DFT results

Crystal; Space group; System; Functional; Result
NbV2Zn3; C2/m, #12; on the lattice of NbV2Al3; PBEsol; lowest optical phonon at the zone centre (negative if imaginary) 130.1 cm⁻¹
PPd3Y; I4mm, #107; -; PET-OMAD-S (machine-learned potential); lowest optical phonon at the zone centre (negative if imaginary) 103.0 cm⁻¹
ZrRu2Si; Fm-3m; at 3 GPa; r²SCAN; "lowest optical phonon at the zone centre (negative if imaginary) 225.7 cm⁻¹; mean lattice thermal conductivity at 300 K 17.59 W/(m K); mean lattice thermal conductivity at 300 K with a single isotope of each element 20.07 W/(m K)"
Cs2H9Mg3Rb; R-3m, #166; -2% uniaxial strain along [11-20]; SevenNet-0 (machine-learned potential); lowest optical phonon at the zone centre (negative if imaginary) 51.76 cm⁻¹